Simulation summary

[r2SCAN+rVV10] layered hexagonal (held flat) GaN with Mg on 8.33% of the cation sites and Hf on 8.33% of the cation sites, stress-free, one quasi-random Ga40Mg4Hf4N48 cell (remark: not checked against measurements): lattice constant a = 3.361 angstrom, lattice parameter c = 4.646 angstrom
[DFT (r2SCAN)] defective WZ GaN ([V_cation] = 4.17% of cation sites, [V_N] = 4.17% of N sites, mutually compensating), supercell of Ga46N46, σij = 0 for all components: lattice constant a = 3.195 angstrom, lattice parameter c = 5.210 angstrom